crystal; system; method; remark; substrate work function before coating [eV]
unmodified aluminum (111); ordered monolayer of the carboxylic acid C12H22O2 (R-COOH → RCOO* + ½ H2, R = undec-10-enyl), surface density 3.63 molecules per nm², 1 in each cell; BEEF-vdW on rev-vdW-DF2 geometries; not checked against measurements; 4.29